- isolated neutral C–Te atom pair, for the lowest state found, signed by the polarity of the tellurium end: scalar-relativistic r2SCAN dipole moment μ at an interatomic distance of 0.45 Å 2.79 D, dipole moment μ at an interatomic distance of 0.5 Å 2.83 D, dipole moment μ at an interatomic distance of 0.6 Å 2.23 D, dipole moment μ at an interatomic distance of 0.7 Å -2.11 D, dipole moment μ at an interatomic distance of 0.8 Å -1.72 D, dipole moment μ at an interatomic distance of 0.9 Å -1.40 D
- gaseous Hf(OSi(NH2)3)CpCl2: ωB97X-D3(BJ) net dipole moment 4.23 D
- gaseous V(iBu)Cl3: PBE0-D3(BJ) permanent electric dipole moment 3.93 D, energy of the highest-lying occupied molecular orbital -7.46 eV, calculated HOMO–LUMO gap 3.76 eV, ZPE 328.3 kJ/mol, S°_298 456 J/(mol K), strongest IR band position (harmonic) 465 cm⁻¹
- gaseous CuF(vtms), name: fluoro(vinyltrimethylsilane)copper: ωB97M-V without VV10//ωB97X-D3(BJ) net dipole moment 5.87 D
- gaseous Er(phen)(acac)3, from the crystal with space group P21/c, 4 formula units per primitive cell: rev-vdW-DF2 permanent electric dipole moment (μ) 6.18 D, average erbium–oxygen bond length 2.288 Å, average erbium–nitrogen bond length 2.557 Å
- isolated neutral I–Pt atom pair, for the lowest state found, signed by the polarity of the platinum end: scalar-relativistic r2SCAN dipole moment μ at an interatomic distance of 1.5 Å 0.66 D, dipole moment μ at an interatomic distance of 1.6 Å 0.80 D, dipole moment μ at an interatomic distance of 1.8 Å 0.82 D, dipole moment μ at an interatomic distance of 2 Å 0.79 D, dipole moment μ at an interatomic distance of 2.2 Å 0.92 D
- gaseous W(NtBu)2Et2: PBE0-D3(BJ) permanent electric dipole moment 0.35 D, energy of the highest-lying occupied molecular orbital -6.48 eV, calculated HOMO–LUMO gap 5.38 eV, ZPE 1002.2 kJ/mol, S°_298 642 J/(mol K), strongest IR band position (harmonic) 1307 cm⁻¹
- isolated neutral Ne–Rb atom pair, for the lowest state found, signed by the polarity of the rubidium end: scalar-relativistic r2SCAN dipole moment μ at an interatomic distance of 1.8 Å -0.61 D, dipole moment μ at an interatomic distance of 2 Å -0.95 D, dipole moment μ at an interatomic distance of 2.2 Å -1.17 D, dipole moment μ at an interatomic distance of 2.4 Å -1.28 D, dipole moment μ at an interatomic distance of 2.6 Å -1.28 D, dipole moment μ at an interatomic distance of 2.8 Å -1.22 D
- gaseous TaO(NH2)3: PBE0-D3(BJ) (remark: a structure keeps a stray imaginary mode) permanent electric dipole moment 3.93 D, energy of the highest-lying occupied molecular orbital -6.94 eV, calculated HOMO–LUMO gap 6.31 eV, ZPE 204.8 kJ/mol, S°_298 373 J/(mol K), strongest IR band position (harmonic) 437 cm⁻¹
- gaseous SiClBr, name: bromochlorosilylene: ωB97M-V without VV10//ωB97X-D3(BJ) net dipole moment 1.05 D, isotropic static electronic polarizability 9.86 Å³
- an isolated pair of neutral C and Se atoms, lowest electronic state found, positive if the Se end is positive: scalar-relativistic r2SCAN dipole moment μ at an interatomic distance of 0.125 Å 1.24 D, dipole moment μ at an interatomic distance of 0.15 Å 1.01 D, dipole moment μ at an interatomic distance of 0.2 Å -3.13 D, dipole moment μ at an interatomic distance of 0.25 Å -2.08 D, dipole moment μ at an interatomic distance of 0.3 Å -1.54 D, dipole moment μ at an interatomic distance of 0.35 Å -0.19 D
- gaseous RuHI(CO)4: ωB97X-D3(BJ) net dipole moment 3.87 D
- gaseous W(iBu)F5: PBE0-D3(BJ) permanent electric dipole moment 2.80 D, energy of the highest-lying occupied molecular orbital -8.89 eV, calculated HOMO–LUMO gap 5.09 eV, ZPE 351.2 kJ/mol, S°_298 474 J/(mol K), strongest IR band position (harmonic) 688 cm⁻¹
- gaseous Bi(OH)2: PBE0-D3(BJ) permanent electric dipole moment 1.19 D, energy of the highest-lying occupied molecular orbital -5.59 eV, calculated HOMO–LUMO gap 3.02 eV, ZPE 65.7 kJ/mol, S°_298 327 J/(mol K), strongest IR band position (harmonic) 3878 cm⁻¹
- gaseous ZrO(OH)2, name: dihydroxooxozirconium: ωB97M-V without VV10//ωB97X-D3(BJ) net dipole moment 2.64 D
- gaseous Sn(nacnac)2, nacnac: N,N'-dimethyl-2,4-pentanediiminato: PBE0-D3(BJ) permanent electric dipole moment 1.80 D, energy of the highest-lying occupied molecular orbital -5.22 eV, calculated HOMO–LUMO gap 4.66 eV, ZPE 1017.2 kJ/mol, S°_298 651 J/(mol K), strongest IR band position (harmonic) 1546 cm⁻¹